compound	space group	case	functional	remark	formation energy per atom [eV per atom]
Cs3CuAgI	Pmma	2 + 2 superlattice	r²SCAN	-	-0.42
Y2SnGe	C2/m	4 + 4 superlattice	HSE	-	-0.92
CaGeN	P4/nmm	-	r²SCAN	-	-0.78
BaSrLa2N2O2	R3m	1 + 1 superlattice	GGA-PBEsol	-	-2.04
Fr2ZnCdAs2	P-6m2	2 + 2 superlattice	HSE	-	-0.41
Y4AlGaSn4	Pmmm	1 + 1 superlattice	r²SCAN	-	-0.67
HfZrNb4N2	P4mm	1 + 1 superlattice	r²SCAN	-	-0.91
Ru4SiGe	P21/c	2 + 2 superlattice	r²SCAN	-	-0.24
NpAlGa	P6/mmm	1 + 1 superlattice	GGA-PBEsol	-	-0.04
MnCu4ZnInGa	P4mm	2 + 2 superlattice	GGA-PBEsol	-	0.01
Ti2HfTaC2N2	Cm	1 + 1 superlattice	HSE	doubtful: it includes the strain energy of another functional's geometry	-1.31
Cr3Mo3Ge2	R32	1 + 1 superlattice	r²SCAN	-	0.00
NiSiGe	P4/nmm	1 + 1 superlattice	RPA@r2SCAN	-	-0.14
Fe2Pt2NiAuCu2	P-4m2	2 + 2 superlattice	MS1	-	-0.19
matlockite-type BaFI	P4/nmm	-	DFT-LDA	-	-3.39
AgAuAl2S4	P3m1	1 + 1 superlattice	GGA-PBEsol	-	-0.67
MoWB2O8	P-4	1 + 1 superlattice	HSE	doubtful: it includes the strain energy of another functional's geometry	-2.00
WNbSe2S2	P-6m2	2 + 2 superlattice	DFT-LDA	doubtful: it includes the strain energy of another functional's geometry	-0.92
Ba2MgCu3Sb2P2	Pmm2	1 + 1 superlattice	GGA-PBEsol	-	-0.57
Fe3CoPdPt	P2/m	1 + 1 superlattice	r²SCAN	doubtful: it includes the strain energy of another functional's geometry	-0.16
TaNbS4	P-3m1	4 + 4 superlattice	rVV10	-	-1.16
In2AsP	P4/mmm	3 + 3 superlattice	GGA-PBEsol	-	-0.03
SrCaAg2AsP	P-3m1	2 + 2 superlattice	PET-OMAD-S (machine-learned potential)	-	-0.78
Ta5V5Cu2	Pmma	2 + 2 superlattice	GGA-PBEsol	-	0.11
Ni6SnSb	Fm-3m	1 + 1 superlattice	RPA@r2SCAN	-	-0.17
Pb3SnS2Te2	Cm	-	MACE-MPA-0 (machine-learned potential)	-	-0.43
SrNiCu2	R3m	-	vdW-DF	doubtful: it includes the strain energy of another functional's geometry	-0.11
CaSn2Se3	P-3m1	-	GGA-PBEsol	-	-0.94
Cu4SnGeS6	P1	1 + 1 superlattice	GGA-PBEsol	-	-0.36
Sr2CaMgCd2Sb2As2	Cm	-	r²SCAN	-	-0.93
Mo2CoNi	I4/mmm	-	GGA-PBEsol	-	0.00
La2MgPb	Fm-3m	-	OFR2	doubtful: it includes the strain energy of another functional's geometry	-0.42